DFT results

Q: What does PET-OMAD-S (machine-learned potential) give for LiAsSe$_{2}$ in C2/m, monoclinic?
A: The formation energy from the elements is -0.6 eV per atom.